crystal	symmetry	system	method	ionization potential [eV]
Al2 As1 In3 P4(100)	C2, monoclinic	4.5 Å film	HSE06	5.7